DFT results

LuNi2Al (Fm-3m, No. 225)
functional: PBEsol, at 300 K with vibrations
volume at 300 K with vibrations by PBEsol: 14.64 Å³ per atom

NaCl-type PaAs
functional: PBEsol, at 300 K with vibrations
volume at 300 K with vibrations by PBEsol: 23.55 Å³ per atom